Calculated properties

Li₂PuO₄ (Pnma) by r2SCAN => sizes of spin moments (with spin-orbit coupling, Pu) 1.75 μB, net spin moment (with spin-orbit coupling) 1.90 μB per formula unit
CrSn₃Br₂Cl₆ (C2/m) by r2SCAN+U+rVV10 => sizes of spin moments (with spin-orbit coupling, Cr) 3.45 μB
CeMn₂SnO₆ (R3) by r2SCAN+U => sizes of spin moments (with spin-orbit coupling, Mn) 4.14 μB
K₃ScU₂Se₆ (C2/m) by r2SCAN+rVV10 => sizes of spin moments (with spin-orbit coupling, U) 2.48 μB, net spin moment (with spin-orbit coupling) 5.77 μB per formula unit
Na₂Pt₃O₈ (C2/m) by r2SCAN => sizes of spin moments (with spin-orbit coupling, Pt) 0.21 μB, net spin moment (with spin-orbit coupling) 1.91 μB per formula unit
Al₄Pu₄O₁₁ (Pm) by r2SCAN => sizes of spin moments (with spin-orbit coupling, Pu) 4.37 μB
U2Re3Si5 (P4/mnc) by r2SCAN => sizes of spin moments (with spin-orbit coupling, U) 1.81 μB
CmMoO₄Cl (Pc) by r2SCAN => sizes of spin moments (with spin-orbit coupling, Cm) 6.33 μB
PbCuVO4(OH) (Pnma) by r2SCAN => sizes of spin moments (with spin-orbit coupling, Cu) 0.67 μB
FeGa₂TeO₈ (Cmmm) by r2SCAN+U => sizes of spin moments (with spin-orbit coupling, Fe) 3.56 μB
Rb₂BiCu₃F₁₂ (R3̄m) by r2SCAN => sizes of spin moments (with spin-orbit coupling, Cu) 0.96 μB, net spin moment (with spin-orbit coupling) 3.99 μB per formula unit
Li₄AgU₃S₈ (R3̄m) by r2SCAN => sizes of spin moments (with spin-orbit coupling, U) 2.00 μB, net spin moment (with spin-orbit coupling) 6.66 μB per formula unit